Relaxed structures from a DFT study of (CH3)2NNH2 adsorbed on Mo(110) precovered with 1.7 C6H6 per nm²

They can include metastable forms and reference structures, such as a clean host or a free molecule. Learned potentials proposed many of the starting structures, and made any amorphous part.

A slab (C20H26Mo100N2), relaxed in rev-vdW-DF2 with the first 50 atoms held:
148
Lattice="13.6343 0 0 -4.5448 12.8545 0 0 0 25" pbc="T T F"
Mo 0 0 6
Mo 2.727 0 6
Mo 5.454 0 6
Mo 8.181 0 6
Mo 10.907 0 6
Mo -0.909 2.571 6
Mo 1.818 2.571 6
Mo 4.545 2.571 6
Mo 7.272 2.571 6
Mo 9.998 2.571 6
Mo -1.818 5.142 6
Mo 0.909 5.142 6
Mo 3.636 5.142 6
Mo 6.363 5.142 6
Mo 9.089 5.142 6
Mo -2.727 7.713 6
Mo 0 7.713 6
Mo 2.727 7.713 6
Mo 5.454 7.713 6
Mo 8.181 7.713 6
Mo -3.636 10.284 6
Mo -0.909 10.284 6
Mo 1.818 10.284 6
Mo 4.545 10.284 6
Mo 7.272 10.284 6
Mo 0.909 1.286 8.226
Mo 3.636 1.286 8.226
Mo 6.363 1.286 8.226
Mo 9.089 1.286 8.226
Mo 11.816 1.286 8.226
Mo 0 3.856 8.226
Mo 2.727 3.856 8.226
Mo 5.454 3.856 8.226
Mo 8.181 3.856 8.226
Mo 10.907 3.856 8.226
Mo -0.909 6.427 8.226
Mo 1.818 6.427 8.226
Mo 4.545 6.427 8.226
Mo 7.272 6.427 8.226
Mo 9.999 6.427 8.226
Mo -1.818 8.998 8.226
Mo 0.909 8.998 8.226
Mo 3.636 8.998 8.226
Mo 6.363 8.998 8.226
Mo 9.089 8.998 8.226
Mo -2.727 11.569 8.226
Mo 0 11.569 8.226
Mo 2.727 11.569 8.226
Mo 5.454 11.569 8.226
Mo 8.181 11.569 8.226
Mo 2.713 0.017 10.443
Mo 1.831 2.574 10.438
Mo 4.555 2.558 10.448
Mo 10.003 2.569 10.44
Mo 6.349 5.142 10.435
Mo 11.805 5.135 10.448
Mo 0.01 7.708 10.437
Mo 5.48 7.697 10.448
Mo 1.829 10.283 10.43
Mo 7.261 10.291 10.438
Mo 9.979 10.293 10.442
Mo -4.542 12.846 10.441
Mo 3.647 12.851 10.442
Mo 10.91 0.001 10.486
Mo -0.889 2.564 10.471
Mo 7.282 2.56 10.465
Mo 0.889 5.144 10.459
Mo 3.619 5.146 10.465
Mo 9.072 5.152 10.473
Mo -2.709 7.704 10.462
Mo 2.728 7.726 10.464
Mo 8.199 7.71 10.471
Mo -0.909 10.288 10.476
Mo 4.534 10.277 10.473
Mo 0.919 12.837 10.463
Mo 8.155 3.864 12.526
Mo 9.103 9.026 12.54
Mo -0.014 11.548 12.544
Mo 3.645 1.274 12.594
Mo 11.819 1.35 12.584
Mo 2.744 3.848 12.567
Mo 0.031 3.872 12.583
Mo 5.44 3.853 12.579
Mo 10.917 3.857 12.567
Mo 4.608 6.393 12.602
Mo 3.682 8.927 12.562
Mo -1.858 8.995 12.576
Mo 6.385 8.99 12.58
Mo 0.917 1.293 12.681
Mo 6.334 1.288 12.651
Mo 9.094 1.295 12.734
Mo -0.904 6.431 12.71
Mo 1.854 6.408 12.738
Mo 10.012 6.368 12.658
Mo 7.234 6.452 12.709
Mo 0.924 8.969 12.666
Mo 2.719 11.544 12.692
Mo 5.467 11.542 12.65
Mo -2.686 11.551 12.732
Mo 8.224 11.581 12.705
C 13.08 0.61 14.629
C -0.72 8.127 14.604
C 6.686 0.024 14.776
C 1.913 0.418 14.765
C 7.478 1.245 14.796
C 0.374 5.918 14.833
C 0.558 8.805 14.849
C 4.22 11.533 14.758
C 5.016 12.755 14.781
C 0.737 1.246 14.866
C 8.912 1.18 14.944
H 12.207 1.246 14.892
H 8.505 4.245 14.927
C 1.681 6.55 14.926
N 9.337 6.639 14.853
C -0.838 6.696 14.882
H 9.394 7.668 14.938
C 1.745 8.001 14.868
H -1.621 8.732 14.859
C 9.58 11.233 14.916
C 2.787 11.596 14.906
C -2.732 11.817 14.914
C 8.388 12.025 14.881
N 7.921 6.273 14.993
H 5.648 0.088 15.116
H 2.869 0.871 15.073
H 4.701 10.611 15.101
H 6.983 2.153 15.152
H 0.313 4.873 15.166
H 2.681 8.46 15.209
H 6.024 12.688 15.182
H 0.797 2.233 15.329
H 0.549 9.782 15.337
H 9.494 10.203 15.275
H 2.5 6.006 15.4
H -1.696 6.293 15.421
H 2.27 10.785 15.416
H -1.923 11.283 15.419
H 7.515 11.639 15.411
H 9.439 1.977 15.469
H 6.834 4.567 15.543
H 7.301 8.222 15.508
C 7.876 4.91 15.553
H 9.88 6.224 15.632
C 7.236 7.203 15.92
H 6.177 6.916 15.963
H 8.277 4.901 16.588
H 7.692 7.153 16.928

A slab (C20H26Mo100N2), relaxed in rev-vdW-DF2 with the first 50 atoms held:
148
Lattice="13.6343 0 0 -4.5448 12.8545 0 0 0 25" pbc="T T F"
Mo 0 0 6
Mo 2.727 0 6
Mo 5.454 0 6
Mo 8.181 0 6
Mo 10.907 0 6
Mo -0.909 2.571 6
Mo 1.818 2.571 6
Mo 4.545 2.571 6
Mo 7.272 2.571 6
Mo 9.998 2.571 6
Mo -1.818 5.142 6
Mo 0.909 5.142 6
Mo 3.636 5.142 6
Mo 6.363 5.142 6
Mo 9.089 5.142 6
Mo -2.727 7.713 6
Mo 0 7.713 6
Mo 2.727 7.713 6
Mo 5.454 7.713 6
Mo 8.181 7.713 6
Mo -3.636 10.284 6
Mo -0.909 10.284 6
Mo 1.818 10.284 6
Mo 4.545 10.284 6
Mo 7.272 10.284 6
Mo 0.909 1.286 8.226
Mo 3.636 1.286 8.226
Mo 6.363 1.286 8.226
Mo 9.089 1.286 8.226
Mo 11.816 1.286 8.226
Mo 0 3.856 8.226
Mo 2.727 3.856 8.226
Mo 5.454 3.856 8.226
Mo 8.181 3.856 8.226
Mo 10.907 3.856 8.226
Mo -0.909 6.427 8.226
Mo 1.818 6.427 8.226
Mo 4.545 6.427 8.226
Mo 7.272 6.427 8.226
Mo 9.999 6.427 8.226
Mo -1.818 8.998 8.226
Mo 0.909 8.998 8.226
Mo 3.636 8.998 8.226
Mo 6.363 8.998 8.226
Mo 9.089 8.998 8.226
Mo -2.727 11.569 8.226
Mo 0 11.569 8.226
Mo 2.727 11.569 8.226
Mo 5.454 11.569 8.226
Mo 8.181 11.569 8.226
Mo 2.727 0.001 10.441
Mo 10.905 0.007 10.44
Mo 4.55 2.571 10.43
Mo 12.721 2.577 10.429
Mo 0.898 5.145 10.441
Mo 6.348 5.138 10.442
Mo 2.736 7.726 10.441
Mo -3.633 10.281 10.428
Mo 4.533 10.272 10.438
Mo -0.004 0.01 10.474
Mo 5.442 0.016 10.458
Mo 1.81 2.574 10.475
Mo 7.288 2.55 10.472
Mo 10.018 2.571 10.459
Mo 3.623 5.144 10.46
Mo 11.811 5.132 10.471
Mo 9.065 5.155 10.461
Mo -2.696 7.705 10.475
Mo 0.023 7.71 10.462
Mo 5.469 7.701 10.465
Mo 8.195 7.706 10.456
Mo -0.928 10.288 10.461
Mo 1.793 10.3 10.487
Mo 7.263 10.295 10.453
Mo 3.647 12.832 10.46
Mo 8.142 3.855 12.54
Mo 9.079 9.042 12.541
Mo 0.883 1.308 12.569
Mo 6.347 1.284 12.576
Mo 2.78 3.863 12.585
Mo 5.431 3.871 12.58
Mo 10.868 3.868 12.565
Mo 4.588 6.424 12.593
Mo -1.822 9.025 12.582
Mo 0.917 8.985 12.584
Mo 3.664 8.98 12.57
Mo 6.381 8.979 12.576
Mo 8.194 11.524 12.586
Mo 2.741 11.569 12.585
Mo 3.635 1.287 12.695
Mo 9.072 1.305 12.749
Mo 11.793 1.279 12.682
Mo -0.002 3.886 12.683
Mo 1.825 6.433 12.682
Mo 9.986 6.413 12.658
Mo 7.236 6.455 12.725
Mo -2.724 11.586 12.7
Mo 0.022 11.551 12.746
Mo 5.452 11.562 12.686
Mo -0.948 6.445 12.751
C 2.051 0.487 14.636
C 1.669 4.741 14.626
C 6.995 12.273 14.625
C 0.659 6.992 14.825
C 4.538 12.491 14.841
C 4.511 0.28 14.86
C 11.714 0.853 14.869
H 1.172 1.108 14.897
C 3.347 1.118 14.885
C 9.199 1.089 14.932
C 10.532 1.666 14.887
C 0.371 4.106 14.869
H 2.56 4.127 14.88
C -0.785 4.956 14.887
C 1.831 6.167 14.88
C -0.678 6.406 14.928
N 9.381 6.649 14.862
C -1.471 11.096 14.861
H 7.868 11.633 14.878
C -0.14 11.683 14.928
C 5.7 11.654 14.885
C -2.653 11.91 14.889
H 8.444 4.271 15.009
N 7.95 6.325 15.017
H 9.482 7.668 14.992
H 0.759 8.039 15.143
H 5.461 0.72 15.19
H 10.627 2.697 15.243
H 11.909 4.524 15.246
H -1.564 10.052 15.189
H 3.582 12.053 15.16
H 2.757 6.552 15.308
H 5.638 10.653 15.316
H 12.609 1.207 15.384
H 8.403 1.646 15.432
H 3.4 2.092 15.373
H 0.33 3.144 15.385
H 0.658 11.12 15.418
H -3.553 11.533 15.377
H -1.442 6.976 15.463
H 7.415 8.312 15.471
H 6.811 4.677 15.638
C 7.864 4.985 15.626
H 9.923 6.179 15.608
C 7.303 7.31 15.913
H 6.233 7.071 15.961
H 8.275 4.999 16.656
H 7.754 7.272 16.923

A slab (C20H26Mo100N2), relaxed in rev-vdW-DF2 with the first 50 atoms held:
148
Lattice="13.6343 0 0 -4.5448 12.8545 0 0 0 25" pbc="T T F"
Mo 0 0 6
Mo 2.727 0 6
Mo 5.454 0 6
Mo 8.181 0 6
Mo 10.907 0 6
Mo -0.909 2.571 6
Mo 1.818 2.571 6
Mo 4.545 2.571 6
Mo 7.272 2.571 6
Mo 9.998 2.571 6
Mo -1.818 5.142 6
Mo 0.909 5.142 6
Mo 3.636 5.142 6
Mo 6.363 5.142 6
Mo 9.089 5.142 6
Mo -2.727 7.713 6
Mo 0 7.713 6
Mo 2.727 7.713 6
Mo 5.454 7.713 6
Mo 8.181 7.713 6
Mo -3.636 10.284 6
Mo -0.909 10.284 6
Mo 1.818 10.284 6
Mo 4.545 10.284 6
Mo 7.272 10.284 6
Mo 0.909 1.286 8.226
Mo 3.636 1.286 8.226
Mo 6.363 1.286 8.226
Mo 9.089 1.286 8.226
Mo 11.816 1.286 8.226
Mo 0 3.856 8.226
Mo 2.727 3.856 8.226
Mo 5.454 3.856 8.226
Mo 8.181 3.856 8.226
Mo 10.907 3.856 8.226
Mo -0.909 6.427 8.226
Mo 1.818 6.427 8.226
Mo 4.545 6.427 8.226
Mo 7.272 6.427 8.226
Mo 9.999 6.427 8.226
Mo -1.818 8.998 8.226
Mo 0.909 8.998 8.226
Mo 3.636 8.998 8.226
Mo 6.363 8.998 8.226
Mo 9.089 8.998 8.226
Mo -2.727 11.569 8.226
Mo 0 11.569 8.226
Mo 2.727 11.569 8.226
Mo 5.454 11.569 8.226
Mo 8.181 11.569 8.226
Mo 2.727 0.001 10.441
Mo 10.905 0.007 10.44
Mo 4.55 2.571 10.43
Mo 12.721 2.577 10.429
Mo 0.898 5.145 10.441
Mo 6.348 5.138 10.442
Mo 2.736 7.726 10.441
Mo -3.633 10.281 10.428
Mo 4.533 10.272 10.438
Mo -0.004 0.01 10.474
Mo 5.442 0.017 10.459
Mo 1.81 2.574 10.475
Mo 7.288 2.55 10.472
Mo 10.018 2.571 10.459
Mo 3.623 5.144 10.46
Mo 11.812 5.132 10.471
Mo 9.066 5.155 10.461
Mo -2.696 7.705 10.475
Mo 0.023 7.711 10.462
Mo 5.47 7.701 10.466
Mo 8.195 7.706 10.456
Mo -0.928 10.288 10.46
Mo 1.794 10.3 10.487
Mo 7.264 10.294 10.453
Mo 3.647 12.832 10.46
Mo 8.142 3.854 12.539
Mo 9.079 9.042 12.542
Mo 0.884 1.308 12.569
Mo 6.347 1.283 12.576
Mo 2.78 3.863 12.585
Mo 5.43 3.871 12.579
Mo 10.869 3.868 12.564
Mo 4.588 6.424 12.593
Mo -1.822 9.025 12.582
Mo 0.917 8.985 12.584
Mo 3.664 8.98 12.57
Mo 6.382 8.978 12.577
Mo 8.195 11.524 12.587
Mo 2.741 11.569 12.585
Mo 3.634 1.287 12.695
Mo 9.073 1.304 12.749
Mo 11.794 1.279 12.682
Mo -0.002 3.886 12.683
Mo 1.825 6.433 12.682
Mo 9.987 6.413 12.658
Mo 7.235 6.454 12.725
Mo -2.724 11.585 12.701
Mo 0.022 11.551 12.745
Mo 5.452 11.562 12.687
Mo -0.948 6.445 12.75
C 2.055 0.49 14.636
C 1.67 4.742 14.627
C 6.997 12.275 14.624
C 0.66 6.992 14.824
C 4.54 12.494 14.842
C 4.515 0.283 14.859
C 11.716 0.855 14.868
H 1.175 1.112 14.898
C 3.351 1.121 14.885
C 9.202 1.092 14.932
C 10.535 1.669 14.886
C 0.372 4.107 14.869
H 2.56 4.128 14.881
C -0.784 4.957 14.887
C 1.831 6.168 14.88
C -0.677 6.407 14.927
N 9.379 6.646 14.862
C -1.467 11.1 14.862
H 7.871 11.635 14.878
C -0.136 11.686 14.928
C 5.702 11.656 14.885
C -2.649 11.913 14.889
H 8.472 4.257 14.986
N 7.952 6.304 15.016
H 9.466 7.667 14.987
H 0.76 8.04 15.143
H 5.465 0.723 15.188
H 10.63 2.7 15.242
H 11.909 4.525 15.246
H -1.561 10.056 15.191
H 3.584 12.056 15.162
H 2.758 6.553 15.308
H 5.641 10.656 15.317
H 12.612 1.209 15.383
H 8.406 1.648 15.433
H 3.404 2.096 15.372
H 0.33 3.145 15.386
H 0.662 11.124 15.418
H -3.549 11.537 15.378
H -1.442 6.978 15.461
H 7.392 8.279 15.492
H 6.833 4.635 15.62
C 7.882 4.956 15.611
H 9.927 6.187 15.612
C 7.295 7.272 15.924
H 6.228 7.018 15.974
H 8.294 4.963 16.641
H 7.75 7.229 16.933

A slab (C20H26Mo100N2), relaxed in rev-vdW-DF2 with the first 50 atoms held:
148
Lattice="13.6343 0 0 -4.5448 12.8545 0 0 0 25" pbc="T T F"
Mo 0 0 6
Mo 2.727 0 6
Mo 5.454 0 6
Mo 8.181 0 6
Mo 10.907 0 6
Mo -0.909 2.571 6
Mo 1.818 2.571 6
Mo 4.545 2.571 6
Mo 7.272 2.571 6
Mo 9.998 2.571 6
Mo -1.818 5.142 6
Mo 0.909 5.142 6
Mo 3.636 5.142 6
Mo 6.363 5.142 6
Mo 9.089 5.142 6
Mo -2.727 7.713 6
Mo 0 7.713 6
Mo 2.727 7.713 6
Mo 5.454 7.713 6
Mo 8.181 7.713 6
Mo -3.636 10.284 6
Mo -0.909 10.284 6
Mo 1.818 10.284 6
Mo 4.545 10.284 6
Mo 7.272 10.284 6
Mo 0.909 1.286 8.226
Mo 3.636 1.286 8.226
Mo 6.363 1.286 8.226
Mo 9.089 1.286 8.226
Mo 11.816 1.286 8.226
Mo 0 3.856 8.226
Mo 2.727 3.856 8.226
Mo 5.454 3.856 8.226
Mo 8.181 3.856 8.226
Mo 10.907 3.856 8.226
Mo -0.909 6.427 8.226
Mo 1.818 6.427 8.226
Mo 4.545 6.427 8.226
Mo 7.272 6.427 8.226
Mo 9.999 6.427 8.226
Mo -1.818 8.998 8.226
Mo 0.909 8.998 8.226
Mo 3.636 8.998 8.226
Mo 6.363 8.998 8.226
Mo 9.089 8.998 8.226
Mo -2.727 11.569 8.226
Mo 0 11.569 8.226
Mo 2.727 11.569 8.226
Mo 5.454 11.569 8.226
Mo 8.181 11.569 8.226
Mo 5.449 0.002 10.427
Mo -0.903 2.563 10.441
Mo 7.272 2.572 10.441
Mo 0.922 5.15 10.433
Mo 9.086 5.149 10.429
Mo 2.713 7.708 10.447
Mo 10.895 7.707 10.44
Mo 4.553 10.28 10.444
Mo 6.372 12.847 10.432
Mo 2.708 0.022 10.464
Mo 1.809 2.591 10.455
Mo 4.558 2.558 10.456
Mo 10.005 2.565 10.475
Mo -1.812 5.132 10.461
Mo 3.667 5.124 10.483
Mo 6.382 5.134 10.457
Mo -0.018 7.725 10.472
Mo 5.429 7.716 10.457
Mo 8.154 7.722 10.472
Mo -3.615 10.268 10.453
Mo -0.895 10.277 10.454
Mo 1.834 10.279 10.468
Mo 7.271 10.302 10.466
Mo 3.645 12.85 10.477
Mo 9.07 12.851 10.465
Mo -0.922 6.417 12.543
Mo 0.014 11.601 12.538
Mo 3.646 1.299 12.573
Mo 9.12 1.264 12.568
Mo 2.714 3.859 12.584
Mo 10.88 3.9 12.585
Mo 1.8 6.429 12.563
Mo 4.538 6.441 12.584
Mo 7.278 6.417 12.571
Mo 10.002 6.417 12.578
Mo 9.148 8.97 12.586
Mo -2.68 11.549 12.575
Mo 8.229 11.535 12.575
Mo 2.675 11.579 12.588
Mo 0.936 1.253 12.747
Mo 6.372 1.294 12.7
Mo 11.84 1.295 12.688
Mo 0.011 3.85 12.684
Mo 8.182 3.851 12.7
Mo -1.857 9.025 12.717
Mo 0.912 8.953 12.66
Mo 3.631 8.997 12.702
Mo 6.405 8.983 12.738
Mo 5.458 11.546 12.687
Mo 5.435 3.873 12.754
C 7.958 2.095 14.632
C 12.075 3.093 14.613
C 3.843 10.696 14.617
C 0.902 2.903 14.846
C 4.878 8.451 14.821
C 13.108 0.861 14.891
C 0.796 1.453 14.932
C 6.663 1.466 14.888
H 8.838 1.472 14.89
C 11.918 1.66 14.877
C 5.499 2.305 14.865
C 8.118 3.526 14.89
C -0.269 3.73 14.875
H 11.195 3.723 14.868
C 5.607 3.756 14.934
C 6.939 4.341 14.869
C 6.202 9.051 14.922
N 0.228 9.266 14.855
C 3.693 9.264 14.879
H 0.276 10.296 14.93
C 6.298 10.497 14.886
H 2.954 11.311 14.88
C 5.137 11.338 14.874
H -0.582 6.872 14.966
N -1.187 8.89 15
H 4.787 7.404 15.145
H 4.549 1.865 15.194
H 1.851 3.35 15.172
H 7.036 5.383 15.199
H 7.244 10.924 15.233
H 8.487 12.68 15.239
H -0.225 4.711 15.347
H 6.611 0.492 15.378
H 1.606 0.892 15.405
H 11.024 1.296 15.387
H 9.018 3.901 15.379
H 4.809 4.318 15.425
H 7.008 8.484 15.395
H 2.818 8.876 15.403
H 5.172 12.3 15.388
H -1.815 10.843 15.49
H -2.255 7.173 15.567
C -1.22 7.536 15.582
H 0.771 8.864 15.64
C -1.879 9.829 15.913
H -2.937 9.537 15.957
H -0.828 7.549 16.62
H -1.425 9.791 16.922
